Simulation summary

Y4AsP2Se [P2/m]; DFT-r2SCAN; minimum distance from Se to its nearest neighbors 2.926 Å; first-shell Se bond distance (max.) 2.936 Å
VSeBr [P21/m]; HSE06+D3; minimum distance from Se to its nearest neighbors 2.399 Å; first-shell Se bond distance (max.) 2.503 Å
SnPb3STeSe2 [Pmm2], +2% [100] uniaxial strain; DFT-r2SCAN (remark: doubtful: the cell may not be fully relaxed); minimum distance from Se to its nearest neighbors 3.073 Å; first-shell Se bond distance (max.) 3.207 Å
Li2HgSnSeTe3 [Cm]; DFT-HSE06; minimum distance from Se to its nearest neighbors 2.526 Å; first-shell Se bond distance (max.) 2.761 Å
Hf2SnPtSe8 [P2/m]; r²SCAN+D3(BJ); minimum distance from Se to its nearest neighbors 2.542 Å; first-shell Se bond distance (max.) 2.710 Å
LiCdInSe3 [Cm]; DFT-r2SCAN; minimum distance from Se to its nearest neighbors 2.505 Å; first-shell Se bond distance (max.) 2.699 Å
Ag2CdGeSeTe3 [Cm]; DFT-r2SCAN; minimum distance from Se to its nearest neighbors 2.410 Å; first-shell Se bond distance (max.) 2.733 Å